DFT results

clean Cu(111) surface, reaction [C4H9S]* + Ru(EtCp)2 → EtCp* + [C4H9S]Ru(EtCp) (Ru(EtCp)2 = bis(ethylcyclopentadienyl)ruthenium) at a full inhibitor layer of butanethiol (bound by BuSH → C4H9S* + ½ H2; 6.1 per nm²), less one molecule per cell,, 1.48 nm² cell | r²SCAN+rVV10 (remark: an inhibitor lifts off the surface, over an unknown barrier; an unconfirmed saddle; includes a rearrangement of the surface) | transition-state Ru–S distance (reacting atoms): 2.42 angstrom | transition-state Ru···C separation, minimum of 5 reacting pairs: 2.23 angstrom | rTS(Ru–C), longest of 5 reacting contacts: 2.77 angstrom | transition-state C–Cu distance (reacting atoms): 2.61 angstrom
a-HfO2 (6.7 OH/nm²), reaction [C4H9S]* + Ru(tmm)(CO)3 → [C4H9S]Ru(tmm)(CO)2* + CO (Ru(tmm)(CO)3 = tricarbonyl(trimethylenemethane)ruthenium) at a full inhibitor layer of butanethiol (bound by BuSH + OH* → C4H9S* + H2O; 3.3 per nm²), 1.19 nm² cell | r²SCAN+rVV10 (remark: an unconfirmed saddle; one patch of a glass that a learned potential made) | transition-state Ru–S distance (reacting atoms): 3.05 angstrom | transition-state Ru–C distance (reacting atoms): 2.59 angstrom
bare Ru(0001), reaction [CH3S]* + Ru(tmm)(CO)3 → [CH3S]Ru(tmm)(CO)2* + CO (Ru(tmm)(CO)3 = tricarbonyl(trimethylenemethane)ruthenium) at a full inhibitor layer of methanethiol (bound by MeSH → CH3S* + ½ H2; 6.3 per nm²), 1.57 nm² cell | r²SCAN+rVV10 (remark: an unconfirmed saddle) | transition-state Ru–S distance (reacting atoms): 3.33 angstrom | transition-state Ru–C distance (reacting atoms): 2.90 angstrom